Computed values

We ran detailed balance with unit sticking on optB88-vdW//rev-vdW-DF2 on H₂ adsorbed on θ-CuAl₂(101) (Al/Cu-terminated) (remark: the same calculation in rev-vdW-DF2 missed its lab check on binding energies) and found that its log10 of the desorption rate constant in s⁻¹ (200 °C) is 11.4, its log10 of the desorption rate constant in s⁻¹ (300 °C) is 11.3 and its log10 of the desorption rate constant in s⁻¹ (400 °C) is 11.3.

When [AlF(CH₃CH(CH₂)CH₃)2] adsorbed on NiAl(100) terminated by a layer of Al atoms is calculated with detailed balance with unit sticking on optB88-vdW//rev-vdW-DF2 (remark: the same calculation in rev-vdW-DF2 missed its lab check on binding energies; some starts fell apart, so it may be short-lived), the log10 of the desorption rate constant in s⁻¹ (200 °C) is -8.6, the log10 of the desorption rate constant in s⁻¹ (300 °C) is -3.9 and the log10 of the desorption rate constant in s⁻¹ (400 °C) is -0.5.

When Al(CH₃O)I₂/D0_23-ZrAl₃(110) (Al-terminated) is calculated with detailed balance with unit sticking on rev-vdW-DF2 (remark: this method missed its lab check on binding energies), the log10 of the desorption rate constant in s⁻¹ (200 °C) is -13.4, the log10 of the desorption rate constant in s⁻¹ (300 °C) is -7.9 and the log10 of the desorption rate constant in s⁻¹ (400 °C) is -4.0.